Computed values

crystal; symmetry; system; functional; result
monoclinic HfVO4; P2/c; -; DFT (PBEsol); energy of formation -2.95 eV per atom
(11-20) trigonal BaSc2S3 surface; P-3m1; 9.5 Å thick film; DFT (r2SCAN); density of states within about 0.2 eV of the Fermi level 0.498 states/eV per atom
(110) tetragonal MoGeO4 surface; I4_1md; 4.5 Å thick film; DFT (PBEsol); surface energy 0.67 J/m²
(110) tetragonal Ga2GeSe surface; I-42d; 6.1 Å thick film; hybrid DFT (HSE06); "mean distance to the nearest neighbour 2.474 Å; distance between the film's outermost nuclei 5.278 Å; shortest distance between two atoms 2.436 Å"